Relaxed structures from a DFT study of Ge on Ga's site next to Mg on Ga's site in Ga2O3 (C2/m)

They can include metastable forms and reference structures, such as a clean host or a free molecule. Learned potentials proposed many of the starting structures, and made any amorphous part.

A periodic cell (Ga66GeMgO102, charge +1, net moment 1 μB), relaxed in HSE06:
170
Lattice="-3.3664 -4.563 -11.2802 -1.3865 -12.168 5.6401 -10.8923 6.084 -5.6401" pbc="T T T"
Ga -13.558 1.524 -15.259
O -13.116 -4.564 -13.476
O -13.098 -1.521 -13.481
O -13.107 1.524 -13.481
Ga -10.198 -3.031 -12.938
Ga -10.196 0.005 -12.942
O -9.212 -4.557 -12.639
O -9.207 -1.515 -12.647
Ga -13.467 -6.09 -12.31
Ga -13.443 -3.043 -12.325
Ga -13.433 0 -12.328
O -5.405 -4.567 -11.658
O -11.584 -6.012 -11.632
O -11.545 -3.029 -11.644
O -11.544 0.008 -11.643
O -13.694 -7.596 -10.967
O -7.422 -6.078 -10.928
O -13.615 -4.551 -10.898
O -7.465 -3.047 -10.916
O -13.598 -1.518 -10.917
Mg -11.785 -7.621 -10.283
Ga -11.713 -4.551 -10.258
Ga -11.718 -10.636 -10.229
Ga -5.539 -6.077 -10.233
Ga -5.582 -3.042 -10.234
Ga -11.709 -1.516 -10.24
Ga -11.71 1.51 -10.231
O -9.693 -7.599 -10.107
O -3.647 -6.088 -9.905
O -9.789 -4.564 -9.903
O -9.796 -1.513 -9.905
O -9.798 1.524 -9.897
Ga -8.749 -9.178 -9.641
Ga -8.734 -6.031 -9.64
Ga -8.811 -3.03 -9.621
Ga -8.807 0.006 -9.611
O -12.031 -12.176 -9.076
O -12.038 -9.171 -9.057
O -5.912 -7.599 -9.078
O -5.924 -4.568 -9.071
O -12.034 -3.042 -9.08
O -5.932 -1.525 -9.07
O -12.051 -0.004 -9.07
O -12.054 3.028 -9.064
O -12.039 -6.034 -8.991
O -8.415 -9.088 -7.855
O -8.393 -6.092 -7.852
O -8.355 -12.159 -7.846
O -8.384 -3.061 -7.833
O -8.35 -0.01 -7.834
Ga -5.459 -13.681 -7.29
Ga -5.464 -10.634 -7.301
Ga -11.621 -9.147 -7.313
Ga -5.439 -7.598 -7.305
Ge -11.599 -6.069 -7.318
Ga -5.437 -4.561 -7.302
Ga -11.617 -3.034 -7.307
Ga -5.466 -1.524 -7.3
Ga -11.581 -0.01 -7.298
Ga -11.56 3.03 -7.297
O -10.65 -7.54 -7.074
O -4.485 -12.153 -7.021
O -10.603 -10.637 -6.981
O -4.466 -9.121 -7.009
O -4.455 -6.079 -7.01
O -10.646 -4.614 -7.011
O -4.467 -3.035 -6.991
O -10.604 -1.541 -7.002
O -10.59 1.505 -7.003
O -10.598 4.562 -7.027
Ga -8.685 -13.685 -6.69
Ga -8.699 -10.644 -6.684
Ga -8.667 -7.593 -6.66
Ga -8.662 -4.564 -6.664
Ga -2.548 -3.039 -6.699
Ga -8.692 -1.524 -6.674
Ga -8.679 1.52 -6.681
O -12.884 -6.087 -6.094
O -6.807 -13.685 -5.998
O -6.819 -10.619 -6.014
O -12.937 -9.114 -5.996
O -6.794 -7.591 -6.012
O -6.788 -4.571 -6.001
O -6.802 -1.538 -5.99
O -6.799 1.512 -6.001
O -8.854 -12.159 -5.273
O -8.865 -9.091 -5.292
O -8.855 -6.074 -5.282
O -2.705 -4.555 -5.274
O -8.855 -3.064 -5.271
O -2.691 -1.5 -5.283
O -8.843 -0.021 -5.259
O -8.846 3.034 -5.277
Ga -6.98 -12.165 -4.586
Ga -6.961 -9.12 -4.594
Ga -13.098 -7.64 -4.579
Ga -6.939 -6.082 -4.584
Ga -6.953 -3.039 -4.591
Ga -6.956 -0.002 -4.583
Ga -6.954 3.041 -4.596
O -5.067 -15.221 -4.261
O -5.077 -12.157 -4.262
O -5.055 -9.118 -4.269
O -11.182 -7.606 -4.313
O -5.033 -6.086 -4.271
O -11.191 -4.559 -4.294
O -11.192 -1.519 -4.271
O -5.039 -0.005 -4.275
O -11.173 1.521 -4.266
O -5.044 -3.042 -4.238
Ga -4.088 -13.688 -4.004
Ga -4.076 -10.643 -3.983
Ga -10.196 -9.124 -3.975
Ga -4.049 -7.609 -3.985
Ga -10.21 -6.081 -3.978
Ga -4.05 -4.564 -3.986
Ga -10.204 -3.038 -3.971
Ga -4.05 -1.521 -3.992
Ga -10.194 -0.004 -3.969
Ga -10.179 3.04 -3.976
O -7.321 -10.634 -3.439
O -7.298 -7.596 -3.437
O -7.257 -4.55 -3.42
O -7.263 -1.538 -3.406
O -7.289 1.517 -3.432
O -3.616 -13.685 -2.221
O -3.609 -10.648 -2.208
O -9.74 -9.125 -2.205
O -3.586 -7.611 -2.21
O -9.756 -6.085 -2.214
O -3.64 -4.547 -2.197
O -9.728 -3.037 -2.209
O -3.635 -1.539 -2.203
O -3.588 1.52 -2.212
Ga -6.853 -10.644 -1.666
Ga -6.839 -7.613 -1.657
Ga -6.882 -4.607 -1.634
Ga -6.89 -1.478 -1.621
O -5.871 -12.168 -1.373
O -5.849 -9.133 -1.374
O -5.84 -6.093 -1.373
O -12.004 -4.563 -1.4
Ga -3.966 -12.17 -1.072
Ga -3.939 -9.128 -1.051
Ga -3.926 -6.095 -1.055
O -5.919 -3.041 -1.123
Ga -3.927 0.007 -1.056
Ga -10.069 -7.599 -1.041
Ga -10.091 -4.556 -1.039
Ga -3.875 -3.043 -1.027
O -2.047 -9.138 -0.362
O -8.182 -7.619 -0.365
O -2.038 -6.088 -0.369
O -8.219 -4.633 -0.389
O -2.016 -3.046 -0.364
O -4.075 -10.676 0.358
O -4.092 -7.613 0.359
O -10.252 -6.099 0.361
O -4.06 -4.568 0.353
Ga -2.178 -4.561 1.05
Ga -2.211 -10.616 1.069
Ga -2.211 -7.592 1.052
O -6.42 -9.14 1.362
O -6.411 -6.092 1.357
Ga -5.433 -10.657 1.652
Ga -5.44 -7.621 1.656
O -2.522 -12.176 2.17
O -2.558 -9.111 2.211
O -2.563 -6.068 2.203
Ga -2.082 -12.172 3.964

A periodic cell (Ga66GeMgO102), relaxed in HSE06:
170
Lattice="-3.3664 -4.563 -11.2802 -1.3865 -12.168 5.6401 -10.8923 6.084 -5.6401" pbc="T T T"
Ga -13.559 1.52 -15.263
O -13.122 -4.561 -13.482
O -13.109 -1.522 -13.485
O -13.119 1.517 -13.482
Ga -10.197 -3.038 -12.944
Ga -10.195 0.005 -12.947
O -9.208 -4.558 -12.656
O -9.209 -1.517 -12.651
Ga -13.439 -6.096 -12.311
Ga -13.444 -3.045 -12.327
Ga -13.439 -0.003 -12.327
O -5.404 -4.56 -11.655
O -11.545 -3.026 -11.65
O -11.56 -6.012 -11.648
O -11.545 0.004 -11.648
O -13.661 -7.597 -10.969
O -7.45 -6.073 -10.927
O -13.607 -4.55 -10.904
O -7.461 -3.041 -10.918
O -13.6 -1.519 -10.917
Mg -11.71 -7.627 -10.261
Ga -11.701 -4.562 -10.264
Ga -11.715 -10.631 -10.232
Ga -5.569 -6.081 -10.24
Ga -5.571 -3.042 -10.238
Ga -11.705 -1.522 -10.246
Ga -11.712 1.508 -10.234
O -9.754 -7.599 -9.879
O -3.661 -6.086 -9.909
O -9.794 -4.572 -9.896
O -9.791 -1.524 -9.91
O -9.799 1.518 -9.901
Ga -8.807 -9.116 -9.62
Ga -8.791 -6.095 -9.624
Ga -8.809 -3.049 -9.626
Ga -8.808 -0.002 -9.617
O -12.037 -12.179 -9.078
O -12.103 -9.192 -9.051
O -5.92 -7.598 -9.073
O -5.913 -4.561 -9.076
O -12.037 -3.044 -9.086
O -5.923 -1.523 -9.075
O -12.046 -0.01 -9.076
O -12.055 3.026 -9.069
O -12.084 -6.02 -8.981
O -8.353 -12.164 -7.842
O -8.375 -9.114 -7.827
O -8.359 -6.074 -7.831
O -8.384 -3.056 -7.838
O -8.36 -0.007 -7.839
Ga -5.444 -13.683 -7.289
Ga -5.457 -10.64 -7.299
Ga -11.624 -9.146 -7.325
Ga -5.447 -7.6 -7.302
Ge -11.6 -6.073 -7.323
Ga -5.438 -4.56 -7.305
Ga -11.617 -3.039 -7.313
Ga -5.462 -1.522 -7.303
Ga -11.593 -0.011 -7.3
Ga -11.597 3.031 -7.292
O -4.47 -12.156 -7.019
O -10.603 -10.636 -6.984
O -4.469 -9.121 -7.006
O -10.664 -7.542 -7.037
O -4.461 -6.082 -7.008
O -10.646 -4.618 -7.014
O -4.463 -3.034 -7.007
O -10.611 -1.54 -7.008
O -10.608 1.51 -7.008
O -10.613 4.554 -7.026
Ga -8.683 -13.688 -6.689
Ga -8.691 -10.643 -6.683
Ga -8.664 -7.595 -6.68
Ga -8.652 -4.567 -6.67
Ga -2.547 -3.041 -6.7
Ga -8.694 -1.525 -6.68
Ga -8.695 1.519 -6.68
O -12.885 -6.082 -6.091
O -6.797 -13.685 -6.001
O -6.804 -10.635 -6.001
O -12.939 -9.118 -5.998
O -6.79 -7.595 -6
O -6.782 -4.562 -6.003
O -6.804 -1.53 -6.004
O -6.804 1.514 -6.004
O -8.849 -12.162 -5.273
O -8.861 -9.098 -5.279
O -8.856 -6.082 -5.28
O -2.706 -4.559 -5.276
O -8.856 -3.061 -5.283
O -2.689 -1.497 -5.283
O -8.857 -0.01 -5.272
O -8.857 3.032 -5.276
Ga -6.964 -12.165 -4.59
Ga -6.96 -9.12 -4.591
Ga -13.098 -7.64 -4.579
Ga -6.946 -6.083 -4.584
Ga -6.949 -3.039 -4.584
Ga -6.961 -0.001 -4.59
Ga -6.956 3.043 -4.598
O -5.051 -15.214 -4.266
O -5.057 -12.163 -4.26
O -5.049 -9.12 -4.265
O -11.186 -7.609 -4.299
O -5.034 -6.083 -4.269
O -11.186 -4.56 -4.297
O -5.031 -3.037 -4.277
O -11.189 -1.522 -4.276
O -5.039 -0.001 -4.278
O -11.192 1.522 -4.27
Ga -4.053 -13.69 -4.007
Ga -4.064 -10.644 -3.982
Ga -10.199 -9.128 -3.976
Ga -4.049 -7.605 -3.979
Ga -10.206 -6.085 -3.979
Ga -4.05 -4.561 -3.979
Ga -10.196 -3.04 -3.978
Ga -4.048 -1.517 -3.985
Ga -10.204 0.001 -3.975
Ga -10.198 3.041 -3.98
O -7.311 -10.639 -3.436
O -7.297 -7.601 -3.433
O -7.283 -4.563 -3.441
O -7.29 -1.521 -3.434
O -7.291 1.52 -3.438
O -3.613 -13.684 -2.216
O -3.616 -10.643 -2.203
O -9.748 -9.129 -2.203
O -3.586 -7.609 -2.204
O -9.763 -6.092 -2.213
O -3.594 -4.56 -2.205
O -9.723 -3.04 -2.217
O -3.587 -1.522 -2.212
O -3.586 1.521 -2.21
Ga -6.852 -10.641 -1.662
Ga -6.842 -7.602 -1.653
Ga -6.848 -4.571 -1.653
Ga -6.852 -1.512 -1.646
O -5.869 -12.165 -1.372
O -5.853 -9.128 -1.369
O -5.839 -6.089 -1.381
O -11.992 -4.566 -1.398
O -5.861 -3.04 -1.373
Ga -3.964 -12.168 -1.069
Ga -3.93 -0.001 -1.051
Ga -3.943 -9.123 -1.046
Ga -10.08 -7.602 -1.041
Ga -3.934 -6.082 -1.047
Ga -10.067 -4.556 -1.037
Ga -3.946 -3.041 -1.046
O -2.045 -9.139 -0.364
O -8.187 -7.625 -0.365
O -2.043 -6.093 -0.364
O -8.197 -4.637 -0.399
O -2.048 -3.045 -0.361
O -4.076 -10.672 0.362
O -4.094 -7.616 0.364
O -10.254 -6.107 0.354
O -4.091 -4.571 0.359
Ga -2.212 -4.556 1.046
Ga -2.206 -10.616 1.066
Ga -2.21 -7.591 1.051
O -6.42 -9.132 1.365
O -6.421 -6.083 1.374
Ga -5.436 -10.651 1.656
Ga -5.443 -7.603 1.661
O -2.515 -12.172 2.17
O -2.547 -9.113 2.212
O -2.553 -6.074 2.206
Ga -2.082 -12.171 3.966

A periodic cell (Ga66GeMgO102, charge +1, net moment 1 μB), relaxed in DD-r2SCAN (26.5% exact exchange):
170
Lattice="-3.3153 -4.5262 -11.2031 -1.3831 -12.0698 5.6015 -10.7797 6.0349 -5.6015" pbc="T T T"
Ga -13.4 1.511 -15.157
O -12.962 -4.525 -13.386
O -12.945 -1.508 -13.39
O -12.952 1.511 -13.393
Ga -10.086 -3.014 -12.854
Ga -10.084 0.001 -12.856
O -9.099 -4.524 -12.56
O -9.098 -1.507 -12.566
Ga -13.312 -6.039 -12.229
Ga -13.295 -3.018 -12.242
Ga -13.286 0.001 -12.245
O -5.336 -4.531 -11.576
O -11.413 -3.007 -11.562
O -11.414 0.007 -11.563
O -11.442 -5.97 -11.549
O -13.557 -7.536 -10.899
O -7.344 -6.03 -10.859
O -13.468 -4.517 -10.83
O -7.381 -3.02 -10.848
O -13.455 -1.508 -10.849
Ga -11.588 -10.549 -10.166
Mg -11.679 -7.559 -10.214
Ga -5.473 -6.033 -10.175
Ga -11.582 -4.517 -10.195
Ga -5.518 -3.02 -10.166
Ga -11.585 -1.504 -10.173
Ga -11.586 1.498 -10.164
O -9.59 -7.537 -9.919
O -3.601 -6.039 -9.837
O -9.677 -4.522 -9.829
O -9.692 -1.494 -9.838
O -9.694 1.516 -9.829
Ga -8.609 -9.144 -9.552
Ga -8.708 -2.992 -9.556
Ga -8.593 -5.943 -9.549
Ga -8.705 0.012 -9.546
O -11.908 -12.077 -9.017
O -11.914 -9.098 -8.995
O -5.858 -7.537 -9.017
O -5.874 -4.537 -9.013
O -11.909 -3.021 -9.021
O -5.872 -1.515 -9.01
O -11.932 -0.004 -9.01
O -11.935 3.005 -9.006
O -11.914 -5.984 -8.93
O -8.256 -12.062 -7.793
O -8.308 -9.019 -7.785
O -8.286 -6.038 -7.78
O -8.287 -3.033 -7.781
O -8.254 -0.006 -7.783
Ga -5.407 -10.547 -7.254
Ga -11.502 -9.076 -7.262
Ga -5.384 -7.536 -7.257
Ge -11.479 -6.02 -7.268
Ga -5.384 -4.524 -7.256
Ga -11.5 -3.008 -7.259
Ga -5.409 -1.511 -7.251
Ga -11.467 -0.008 -7.251
Ga -5.398 -13.57 -7.241
Ga -11.458 3.007 -7.248
O -4.428 -12.052 -6.98
O -4.412 -9.046 -6.967
O -10.53 -7.48 -7.036
O -4.402 -6.03 -6.969
O -10.531 -4.577 -6.965
O -4.413 -3.012 -6.955
O -10.493 -1.526 -6.959
O -10.483 1.497 -6.959
O -10.491 4.524 -6.983
O -10.489 -10.555 -6.937
Ga -2.513 -3.016 -6.656
Ga -8.591 -13.577 -6.646
Ga -8.605 -10.565 -6.627
Ga -8.575 -7.532 -6.599
Ga -8.572 -4.519 -6.608
Ga -8.598 -1.508 -6.629
Ga -8.59 1.509 -6.634
O -12.749 -6.04 -6.051
O -6.73 -13.574 -5.955
O -6.742 -10.536 -5.967
O -12.803 -9.04 -5.955
O -6.717 -7.53 -5.963
O -6.713 -4.531 -5.957
O -6.726 1.501 -5.957
O -6.728 -1.524 -5.949
O -8.777 -9.019 -5.253
O -2.66 -1.488 -5.255
O -8.766 -12.061 -5.24
O -8.768 -6.026 -5.245
O -2.674 -4.519 -5.247
O -8.769 -3.036 -5.239
O -8.759 -0.017 -5.231
O -8.76 3.011 -5.245
Ga -6.908 -12.068 -4.556
Ga -6.889 -9.047 -4.56
Ga -12.97 -7.576 -4.551
Ga -6.881 -3.014 -4.556
Ga -6.887 -0.004 -4.552
Ga -6.885 3.015 -4.566
Ga -6.869 -6.031 -4.548
O -11.073 -7.542 -4.285
O -11.081 -4.52 -4.263
O -5.019 -15.102 -4.23
O -5.025 -12.06 -4.231
O -5.001 -9.047 -4.238
O -4.98 -6.039 -4.241
O -4.988 -3.019 -4.218
O -11.085 -1.504 -4.239
O -4.988 -0.007 -4.247
O -11.067 1.511 -4.235
Ga -4.045 -13.58 -3.977
Ga -4.025 -10.56 -3.958
Ga -4 -7.549 -3.959
Ga -4 -4.529 -3.961
Ga -4 -1.51 -3.968
Ga -10.092 -9.047 -3.944
Ga -10.104 -6.03 -3.947
Ga -10.099 -3.011 -3.944
Ga -10.089 -0.002 -3.943
Ga -10.074 3.016 -3.948
O -7.256 -10.55 -3.415
O -7.232 -7.536 -3.412
O -7.195 -4.516 -3.399
O -7.203 -1.522 -3.388
O -7.226 1.504 -3.41
O -3.57 -13.576 -2.21
O -3.562 -10.564 -2.196
O -9.64 -9.05 -2.188
O -3.538 -7.554 -2.198
O -9.656 -6.037 -2.197
O -3.581 -4.518 -2.189
O -9.627 -3.012 -2.196
O -3.576 -1.521 -2.196
O -3.54 1.508 -2.202
Ga -6.793 -10.556 -1.654
Ga -6.777 -7.545 -1.645
Ga -6.795 -4.546 -1.625
Ga -6.804 -1.491 -1.615
O -5.812 -12.069 -1.37
O -5.791 -9.057 -1.368
O -5.779 -6.041 -1.368
O -11.886 -4.527 -1.394
Ga -3.926 -12.073 -1.066
Ga -3.886 -6.048 -1.056
O -5.845 -3.016 -1.144
Ga -3.888 0.007 -1.057
Ga -3.899 -9.057 -1.046
Ga -9.976 -7.538 -1.032
Ga -9.988 -4.52 -1.033
Ga -3.875 -3.019 -1.041
O -2.025 -9.065 -0.358
O -8.102 -7.555 -0.358
O -2.02 -6.038 -0.363
O -8.128 -4.591 -0.382
O -2.012 -3.021 -0.362
O -4.04 -10.59 0.349
O -4.034 -4.529 0.346
O -4.058 -7.554 0.351
O -10.158 -6.048 0.353
Ga -2.197 -7.529 1.043
Ga -2.164 -4.52 1.032
Ga -2.195 -10.528 1.06
O -6.367 -9.073 1.353
O -6.351 -6.049 1.354
Ga -5.381 -10.576 1.637
Ga -5.387 -7.572 1.645
O -2.51 -12.076 2.153
O -2.547 -9.036 2.196
O -2.562 -6.013 2.186
Ga -2.077 -12.072 3.935

A periodic cell (Ga66GeMgO102), relaxed in DD-r2SCAN (26.5% exact exchange):
170
Lattice="-3.3153 -4.5262 -11.2031 -1.3831 -12.0698 5.6015 -10.7797 6.0349 -5.6015" pbc="T T T"
Ga -13.399 1.508 -15.157
O -12.967 -4.524 -13.39
O -12.954 -1.51 -13.393
O -12.964 1.504 -13.389
Ga -10.083 -3.015 -12.855
Ga -10.082 0.004 -12.858
O -9.096 -4.522 -12.572
O -9.098 -1.506 -12.567
Ga -13.289 -6.046 -12.226
Ga -13.293 -3.021 -12.241
Ga -13.289 -0.003 -12.241
O -11.428 -5.963 -11.565
O -5.33 -4.523 -11.57
O -11.413 -3.002 -11.566
O -11.413 0.004 -11.564
O -13.516 -7.536 -10.896
O -7.363 -6.024 -10.855
O -13.462 -4.513 -10.832
O -7.374 -3.017 -10.847
O -13.455 -1.506 -10.845
Ga -11.588 -10.546 -10.163
Mg -11.583 -7.565 -10.19
Ga -5.5 -6.032 -10.169
Ga -11.574 -4.526 -10.193
Ga -5.501 -3.017 -10.167
Ga -11.578 -1.51 -10.175
Ga -11.585 1.496 -10.164
O -9.645 -7.538 -9.808
O -3.612 -6.036 -9.837
O -9.686 -4.534 -9.825
O -9.684 -1.511 -9.84
O -9.691 1.507 -9.831
Ga -8.703 -9.044 -9.554
Ga -8.686 -6.045 -9.558
Ga -8.703 -3.023 -9.559
Ga -8.702 -0.001 -9.551
O -11.917 -12.081 -9.015
O -11.982 -9.12 -8.987
O -5.856 -7.537 -9.01
O -5.85 -4.524 -9.012
O -11.914 -3.02 -9.022
O -5.86 -1.511 -9.012
O -11.923 -0.01 -9.013
O -11.932 3.002 -9.006
O -11.961 -5.969 -8.918
O -8.251 -12.067 -7.789
O -8.274 -9.042 -7.775
O -8.259 -6.025 -7.778
O -8.282 -3.031 -7.785
O -8.259 -0.006 -7.786
Ga -11.504 -9.073 -7.273
Ga -5.388 -7.539 -7.252
Ge -11.479 -6.024 -7.271
Ga -5.379 -4.523 -7.254
Ga -11.498 -3.013 -7.263
Ga -5.402 -1.51 -7.253
Ga -5.383 -13.573 -7.239
Ga -5.397 -10.554 -7.248
Ga -11.475 -0.01 -7.25
Ga -11.479 3.006 -7.242
O -4.412 -12.058 -6.974
O -4.412 -9.047 -6.96
O -10.547 -7.482 -6.989
O -4.404 -6.033 -6.962
O -10.53 -4.58 -6.968
O -4.406 -3.01 -6.961
O -10.495 -1.527 -6.962
O -10.493 1.498 -6.962
O -10.497 4.517 -6.98
O -10.488 -10.552 -6.939
Ga -2.509 -3.017 -6.652
Ga -8.587 -13.578 -6.642
Ga -8.595 -10.559 -6.637
Ga -8.57 -7.535 -6.635
Ga -8.559 -4.529 -6.625
Ga -8.598 -1.512 -6.634
Ga -8.599 1.507 -6.634
O -6.719 -13.575 -5.956
O -6.726 -10.549 -5.956
O -12.802 -9.045 -5.953
O -6.713 -7.534 -5.955
O -12.749 -6.033 -6.044
O -6.705 -4.525 -5.958
O -6.727 -1.518 -5.959
O -6.726 1.502 -5.959
O -8.766 -3.036 -5.251
O -8.759 -12.064 -5.241
O -8.771 -9.025 -5.247
O -8.766 -6.033 -5.247
O -2.674 -4.523 -5.242
O -2.657 -1.485 -5.25
O -8.766 -0.009 -5.239
O -8.767 3.008 -5.243
Ga -6.891 -12.068 -4.559
Ga -6.889 -9.047 -4.56
Ga -6.875 -6.034 -4.553
Ga -6.878 -3.015 -4.553
Ga -6.889 -0.002 -4.559
Ga -6.884 3.018 -4.566
Ga -12.968 -7.577 -4.548
O -11.075 -7.547 -4.266
O -11.074 -4.523 -4.264
O -4.997 -15.091 -4.232
O -5.004 -12.066 -4.227
O -4.996 -9.046 -4.232
O -4.982 -6.035 -4.236
O -4.979 -3.013 -4.244
O -11.077 -1.51 -4.243
O -4.987 -0.002 -4.246
O -11.081 1.51 -4.237
Ga -4.002 -13.58 -3.976
Ga -4.014 -10.558 -3.954
Ga -4 -7.544 -3.951
Ga -10.096 -6.036 -3.951
Ga -4 -4.525 -3.951
Ga -3.998 -1.505 -3.957
Ga -10.09 3.016 -3.952
Ga -10.09 -9.054 -3.948
Ga -10.088 -3.015 -3.95
Ga -10.096 0.001 -3.947
O -7.244 -10.554 -3.412
O -7.23 -7.54 -3.408
O -7.216 -4.527 -3.416
O -7.223 -1.509 -3.409
O -7.224 1.507 -3.413
O -3.566 -13.573 -2.199
O -3.57 -10.557 -2.187
O -9.643 -9.055 -2.188
O -3.54 -7.548 -2.189
O -9.658 -6.043 -2.198
O -3.547 -4.524 -2.19
O -9.619 -3.016 -2.201
O -3.54 -1.51 -2.197
O -3.539 1.508 -2.195
Ga -6.789 -10.555 -1.651
Ga -6.779 -7.541 -1.642
Ga -6.783 -4.534 -1.642
Ga -6.788 -1.501 -1.635
O -5.809 -12.067 -1.364
O -5.793 -9.054 -1.362
O -5.779 -6.04 -1.374
O -11.873 -4.53 -1.391
O -5.799 -3.016 -1.367
Ga -3.922 -12.07 -1.059
Ga -3.901 -9.049 -1.038
Ga -9.981 -7.541 -1.033
Ga -3.893 -6.033 -1.039
Ga -9.968 -4.519 -1.027
Ga -3.904 -3.017 -1.038
Ga -3.889 -0.001 -1.043
O -2.022 -9.065 -0.358
O -8.106 -7.563 -0.358
O -2.02 -6.044 -0.357
O -8.116 -4.601 -0.392
O -2.025 -3.02 -0.354
O -10.16 -6.059 0.348
O -4.04 -10.586 0.357
O -4.058 -7.555 0.358
O -4.055 -4.534 0.353
Ga -2.192 -7.531 1.045
Ga -2.195 -4.52 1.039
Ga -2.189 -10.531 1.059
O -6.364 -9.059 1.359
O -6.365 -6.036 1.367
Ga -5.383 -10.566 1.645
Ga -5.39 -7.543 1.65
O -2.502 -12.074 2.157
O -2.534 -9.04 2.198
O -2.54 -6.026 2.193
Ga -2.073 -12.073 3.939

A periodic cell (Ga66GeMgO102), relaxed in r2SCAN:
170
Lattice="-3.3555 -4.5596 -11.2827 -1.3864 -12.1589 5.6413 -10.8701 6.0794 -5.6413" pbc="T T T"
Ga -13.522 1.52 -15.263
O -13.075 -4.558 -13.485
O -13.062 -1.521 -13.487
O -13.073 1.515 -13.484
Ga -10.176 0.004 -12.952
Ga -10.177 -3.037 -12.949
O -9.183 -4.556 -12.663
O -9.184 -1.517 -12.658
Ga -13.407 -6.09 -12.313
Ga -13.412 -3.043 -12.33
Ga -13.408 -0.003 -12.329
O -5.385 -4.556 -11.65
O -11.53 -6.012 -11.643
O -11.515 -3.025 -11.646
O -11.515 0.003 -11.644
O -13.631 -7.591 -10.973
O -7.435 -6.069 -10.935
O -13.579 -4.548 -10.911
O -7.445 -3.039 -10.927
O -13.573 -1.518 -10.925
Mg -11.685 -7.62 -10.263
Ga -11.675 -4.559 -10.265
Ga -11.69 -10.624 -10.233
Ga -5.555 -6.077 -10.241
Ga -5.557 -3.04 -10.238
Ga -11.68 -1.521 -10.246
Ga -11.687 1.508 -10.236
O -9.735 -7.594 -9.876
O -3.652 -6.081 -9.905
O -9.773 -4.569 -9.892
O -9.771 -1.522 -9.907
O -9.779 1.517 -9.898
Ga -8.783 -9.109 -9.619
Ga -8.765 -6.091 -9.624
Ga -8.783 -3.046 -9.625
Ga -8.782 -0.002 -9.617
O -12.029 -12.17 -9.08
O -12.093 -9.183 -9.054
O -5.922 -7.593 -9.075
O -5.916 -4.558 -9.077
O -12.027 -3.042 -9.088
O -5.926 -1.522 -9.077
O -12.037 -0.009 -9.078
O -12.045 3.024 -9.071
O -12.072 -6.018 -8.986
O -8.316 -12.155 -7.844
O -8.338 -9.108 -7.83
O -8.323 -6.07 -7.833
O -8.347 -3.053 -7.84
O -8.323 -0.007 -7.84
Ga -5.434 -13.673 -7.293
Ga -5.448 -10.632 -7.302
Ga -11.605 -9.141 -7.33
Ga -5.439 -7.595 -7.306
Ge -11.578 -6.069 -7.326
Ga -5.431 -4.557 -7.308
Ga -11.598 -3.035 -7.317
Ga -5.454 -1.521 -7.307
Ga -11.573 -0.01 -7.304
Ga -11.577 3.029 -7.296
O -4.455 -12.147 -7.025
O -10.578 -10.63 -6.99
O -4.455 -9.114 -7.011
O -10.636 -7.54 -7.04
O -4.448 -6.078 -7.014
O -10.618 -4.612 -7.019
O -4.45 -3.032 -7.012
O -10.586 -1.538 -7.014
O -10.583 1.509 -7.014
O -10.587 4.551 -7.032
Ga -8.663 -13.678 -6.691
Ga -8.67 -10.636 -6.685
Ga -8.645 -7.59 -6.683
Ga -8.633 -4.563 -6.673
Ga -2.538 -3.039 -6.7
Ga -8.673 -1.524 -6.682
Ga -8.674 1.518 -6.682
O -12.857 -6.078 -6.081
O -6.778 -13.675 -5.996
O -6.785 -10.628 -5.995
O -12.908 -9.112 -5.993
O -6.772 -7.591 -5.995
O -6.764 -4.559 -5.997
O -6.786 -1.529 -5.999
O -6.786 1.513 -5.998
O -8.834 -12.154 -5.28
O -8.846 -9.093 -5.286
O -8.84 -6.078 -5.286
O -2.702 -4.556 -5.282
O -8.841 -3.057 -5.29
O -2.686 -1.496 -5.29
O -8.841 -0.009 -5.278
O -8.841 3.031 -5.283
Ga -6.95 -12.156 -4.59
Ga -6.947 -9.114 -4.591
Ga -13.073 -7.632 -4.58
Ga -6.934 -6.079 -4.584
Ga -6.937 -3.037 -4.584
Ga -6.948 -0.002 -4.59
Ga -6.943 3.041 -4.597
O -5.041 -15.203 -4.261
O -5.048 -12.154 -4.255
O -5.04 -9.113 -4.26
O -11.165 -7.603 -4.294
O -5.025 -6.079 -4.265
O -11.164 -4.557 -4.292
O -5.023 -3.035 -4.272
O -11.168 -1.521 -4.271
O -5.031 -0.001 -4.274
O -11.171 1.521 -4.265
Ga -4.039 -13.68 -4.004
Ga -4.05 -10.636 -3.98
Ga -10.173 -9.121 -3.973
Ga -4.035 -7.6 -3.977
Ga -10.179 -6.08 -3.976
Ga -4.036 -4.558 -3.976
Ga -10.17 -3.037 -3.975
Ga -4.034 -1.516 -3.983
Ga -10.179 0.001 -3.972
Ga -10.173 3.039 -3.977
O -7.314 -10.632 -3.437
O -7.299 -7.595 -3.433
O -7.286 -4.56 -3.44
O -7.292 -1.52 -3.434
O -7.293 1.518 -3.438
O -3.588 -13.674 -2.216
O -3.591 -10.635 -2.203
O -9.711 -9.122 -2.202
O -3.561 -7.604 -2.204
O -9.725 -6.087 -2.212
O -3.568 -4.558 -2.205
O -9.686 -3.038 -2.215
O -3.561 -1.521 -2.212
O -3.561 1.519 -2.21
Ga -6.844 -10.633 -1.665
Ga -6.834 -7.596 -1.656
Ga -6.839 -4.568 -1.655
Ga -6.844 -1.511 -1.648
O -5.856 -12.156 -1.376
O -5.84 -9.121 -1.374
O -5.826 -6.085 -1.385
O -11.966 -4.563 -1.402
O -5.846 -3.038 -1.379
Ga -3.955 -12.159 -1.069
Ga -3.92 -0.001 -1.052
Ga -3.934 -9.116 -1.046
Ga -10.059 -7.597 -1.041
Ga -3.925 -6.078 -1.047
Ga -10.046 -4.553 -1.036
Ga -3.936 -3.039 -1.047
O -2.038 -9.131 -0.357
O -8.168 -7.617 -0.358
O -2.036 -6.088 -0.357
O -8.178 -4.63 -0.391
O -2.04 -3.042 -0.355
O -10.237 -6.101 0.349
O -4.072 -10.663 0.357
O -4.09 -7.61 0.359
O -4.087 -4.567 0.353
Ga -2.21 -4.553 1.047
Ga -2.203 -10.61 1.067
Ga -2.207 -7.587 1.053
O -6.411 -9.125 1.37
O -6.412 -6.079 1.379
Ga -5.422 -10.643 1.66
Ga -5.429 -7.598 1.664
O -2.528 -12.163 2.172
O -2.56 -9.107 2.213
O -2.566 -6.07 2.207
Ga -2.084 -12.162 3.965
